Simulation summary

We ran r²SCAN+rVV10 on H2 adsorbed on a full inhibitor layer of iodoethane (bound by EtI → C2H5* + I*; 1.7 per nm²) on TiN(100) (clean surface) (1.78 nm² cell) and found that its change in the cell's dipole moment on adsorption (positive if its positive end points outward) is 0.03 e Å, its adsorbate-induced work function shift is -0.02 eV, its adsorption-energy ZPE correction is 0.13 eV and its entropy of adsorption in the harmonic approximation at 250 °C and 1 bar is -111 J/(mol K).